First-principles data

intergranular diffusion of Cl along the Σ9 (221)[1-10] symmetric tilt boundary in fcc Cu by GGA-PBEsol (remark: the same calculation in r2SCAN missed its lab check; may depend on the cell's width) => E$_m$ of the Cl interstitial/interstitialcy along [1-10] 0.41 eV